Calculated properties

Q: What does HSE06@PBE give for a sheet of BiSbTe3 [P21/m] (2 layers)?
A: The computed band gap is 0.87 eV.

Q: What does HSE give for an As-on-N substitution (AsN) (site 2 of 2) in orthorhombic MgGeN$_{2}$ [Pna2$_{1}$] (1/16 substitution)?
A: The substitution energy is 2.69 eV.